DFT results

Q: What does LDA give for Al4Si4TeSe3 in Pm, monoclinic (remark: doubtful: it includes the strain energy of another functional's geometry)?
A: The energy of mixing from AlSiTe and AlSiSe in the R-3m structure is 4.045 meV/atom.